DFT results

an N dangling bond (backed by three Ga) near the interface of Si3N4 on the polar faces of GaN, 0.8 Å into the GaN from interface 2, the N face, (000-1), of GaN against Si3N4, total charge 0, reaction: N-H + H′2 → N-H′ + HH′ | r²SCAN (remark: one path at one site in one model; an end point may not be fully relaxed; more than one step, with one saddle converged; the path dips below its start; not checked against measurements) | barrier for the forward reaction: 0.79 eV
gas-phase reaction Al(acac)(CH3)2 → Al(CH3C(O)CHC(CH2)O)(CH3) + CH4, acac: acetylacetonate | r2SCAN-D4//PBE0-D3(BJ) (remark: the same calculation in ωB97M-V missed its lab check) | 298 K enthalpy of reaction: 104.7 kJ mol⁻¹
a-SiOCN containing 11 at.% H (Si40O40N18C10H14 cell), reaction Si-N + NH3 → Si-NH2 + H-N of one molecule with one Si-N bond, attack on one representative Si center with 2 O, 1 N and 1 C neighbors, breaking its 1.73 Å bond to the N that bridges 3 Si at 116° and 118° to that bond | rev-vdW-DF2 on r2SCAN+rVV10 geometries (remark: barely checked against measurements; the glass is a bond-switching model; probably about 0.2 eV too low, to judge by coupled cluster on molecules; the attacked bond doesn't fully break; a higher saddle may lie on the way) | E_TS (vs. free gas + empty glass): 2.18 eV | barrier height from the molecule's lowest-energy configuration adjacent to the bond: 2.82 eV
gaseous Pt(CO)(PF3), name: carbonyl(trifluorophosphine)platinum | ωB97M-V//ωB97X-D3(BJ) (remark: not checked against measurements) | adiabatic ionization potential: 8.44 eV